Calculated properties

When Na2ThPbSeS3 in Pm is calculated with DFT-r2SCAN, the hole mass (harmonic mean over directions) is 0.849 m_e. We ran DFT-PBEsol on K2LiSb in F-43m and found that its hole mass (harmonic mean over directions) is 0.371 m_e. When CsKSSb2Se3 in P1, triclinic is calculated with DFT-r2SCAN (remark: doubtful), the hole mass (harmonic mean over directions) is 2.970 m_e. When ClNaO2 in Cmcm, orthorhombic is calculated with AK13, the hole mass (harmonic mean over directions) is 3.429 m_e. When Br6KPb2Tl in R3, rhombohedral is calculated with DFT-PBEsol, the hole mass (harmonic mean over directions) is 0.406 m_e, the shear modulus (Hill average) is 4.85 GPa, the Young's modulus (Hill average) is 13.49 GPa, the elastic constant C11 is 29.45 GPa and the elastic constant C12 is 20.44 GPa. When In5GaAs2Sb4 in Cm is calculated with HISS+SOC (remark: doubtful: the gap is so narrow that the bands may be inverted), the hole mass (harmonic mean over directions) is 0.049 m_e. When ordered SnSe1.5S0.5 in C2, monoclinic is calculated with DFT-PBEsol, the hole mass (harmonic mean over directions) is 0.369 m_e, the shear modulus (Hill average) is 7.65 GPa, the Young's modulus (Hill average) is 19.27 GPa, the highest zone-centre vibration of the computed cell is 320.7 cm⁻¹, the energy of mixing from SnSe2 and SnS2 in the I-42d structure is 1.272 meV/atom and the Poisson's ratio (Hill average) is 0.259. When Cs2K2Te4Ti in C222, orthorhombic is calculated with DFT-PBEsol (remark: doubtful), the hole mass (harmonic mean over directions) is 1.822 m_e. When CsFr2I6K3 in C2/m, monoclinic is calculated with DFT-r2SCAN, the hole mass (harmonic mean over directions) is 1.301 m_e. When GeP2Sr in I-42d, tetragonal is calculated with vdW-DF-C09, the hole mass (harmonic mean over directions) is 0.315 m_e. We ran DFT (LDA) on NaPt2S3 in R-3m, rhombohedral and found that its hole mass (harmonic mean over directions) is 0.993 m_e. When Cs2Li2SeTe in P4mm, tetragonal is calculated with DFT-r2SCAN, the hole mass (harmonic mean over directions) is 0.911 m_e. We ran r2SCAN+D3(BJ) on In2TeS4 in C2/m and found that its hole mass (harmonic mean over directions) is 0.722 m_e. When NiO6SrTe in P312, trigonal is calculated with DFT-r2SCAN, the hole mass (harmonic mean over directions) is 3.228 m_e. When Mg4SSe2Te in P-4m2, tetragonal is calculated with DFT-r2SCAN, the hole mass (harmonic mean over directions) is 0.696 m_e, the shear modulus (Hill average) is 17.08 GPa, the Young's modulus (Hill average) is 45.91 GPa, the elastic constant C11 is 78.85 GPa and the elastic constant C12 is 28.23 GPa. We ran SCAN+rVV10 on AlAsGa4P4 in I-4m2, tetragonal and found that its hole mass (harmonic mean over directions) is 0.247 m_e.